r²SCAN run on Ga3Mn in P4_2/mnm, (100) surface plane, terminated by half a plane of Ga over Mn finished: site-projected magnetic moment of the outermost Mn atoms = 3.78 Bohr magnetons
HSE run on B4Gd2O9 in P-1, (10-1) surface plane, terminated by BO over O, from the bulk band edges finished: ionization potential = 8.3 eV
r²SCAN run on AgBiCr4O14 in I4, (100) surface plane, terminated by O over O, half a plane of O and Cr finished: γ_surf = 0.3 J/m2
r2SCAN+rVV10 with HSE06 band edges run on Cd8SeTe7 in F-43m, In_Cd, 16e position (0.13, 0.13, 0.13), grown under conditions most conducive to this defect finished: defect formation energy of the +1 charge state for EF at the valence band edge = -0.84 eV, defect formation energy of the 0 charge state for EF at the valence band edge = 0.54 eV, defect formation energy of the -1 charge state for EF at the valence band edge = 2.69 eV
r²SCAN run on Ni4Ti3 in R-3, (11-20) surface plane, terminated by half a plane of Ni over Ti finished: workfunction = 4.2 eV
HSE run on monoclinic HfO2 in P21/c, In on Hf's site next to N on O's site (remark: the host may rearrange around In_Hf(+1); the host may rearrange around N_O(+6); N_O(+6) may not be converged) finished: binding energy (Fermi level at the host's own trapped hole's level, > 0 is attractive) = 1.01 eV
r²SCAN run on CsO5SeV in P2_1, (100) surface plane, terminated by O over O, from the bulk band edges finished: EA = 4.0 eV
HSE run on LuV0.75As0.25O4 in I4_1/amd, disordered solid solution finished: calculated band gap including spin-orbit coupling = 4.72 eV, calculated Eg bowing factor = 0.74 eV